[PBEsol] AuAg3In in R3m, (11-20) surface, 5.9 Å film: WF = 4.34 eV